Task: estimate the PBEsol result for HgMnPd (P4/nmm) (remark: not the ground state).
Answer: calculated band gap 0.00 eV

Task: estimate the r2SCAN+SOC result for Y$_{6}$Cd$_{2}$AlIn$_{3}$ (I4mm).
Answer: volume 25.8 Å³ per atom